According to DFT-LDA, IrFeSe<sub>3</sub> (Cmc2<sub>1</sub>) has a density of states within about 0.2 eV of the Fermi energy of 0.427 states/eV per atom.
According to TASK, ilmenite-type AgSbO<sub>3</sub> has a m<sub>e</sub>* of 0.30 m₀.